We ran HSE06 on Pt_Ga in hexagonal gallium(III) nitride (charge -1, spin 1, about C3v symmetry, nucleus: Ga with 4 N at 1.90 to 1.96 Å, 3.42 Å from the atom with the most spin, mean of 3 alike) (remark: the isotropic part lacks core polarization) and found that its principal ⁶⁹Ga hyperfine value (smallest in size) is -14.4 MHz, its principal ⁶⁹Ga hyperfine value (middle in size) is -16.0 MHz and its principal ⁶⁹Ga hyperfine value (largest in size) is -16.3 MHz.